Computed values

crystal; space group; system; functional; remark; solution energy referenced to the solute's elemental chemical potential [eV]
Pd7Se2; P2_1/c, monoclinic; dilute Ga impurity; r2SCAN; "it replaces Se; with a chemical potential of -0.8 eV for the replaced atom"; -1.78
L12 PtNi3; Pm-3m, cubic; dilute Mg impurity; r2SCAN; "it replaces Ni; with a chemical potential of -0.05 eV for the replaced atom"; -0.76
α-MoSi2; I4/mmm; dilute P solute; r2SCAN; "it replaces Si; with a chemical potential of -0.55 eV for the replaced atom"; -0.22
Pb3Zr5S; P6_3/mcm, hexagonal; dilute Si impurity; r2SCAN; "it replaces S; with a chemical potential of -3.92 eV for the replaced atom"; -1.83
tetragonal perovskite RuSrO3; I4/mcm, tetragonal; dilute Si impurity; r2SCAN; "it replaces Ru; with a chemical potential of -1.12 eV for the replaced atom"; -5.50
hexagonal Mn3Ge; P63/mmc; dilute Sr solute; r2SCAN; "it replaces Mn; with a chemical potential of -0.05 eV for the replaced atom"; 2.92
CsCl-type RuSi; -; dilute Mo impurity; r2SCAN; "it replaces Ru; with a chemical potential of -0.78 eV for the replaced atom"; 0.07
rock-salt HfN; Fm-3m; dilute Mn solute; r2SCAN; "it replaces Hf; with a chemical potential of -1.16 eV for the replaced atom"; 0.89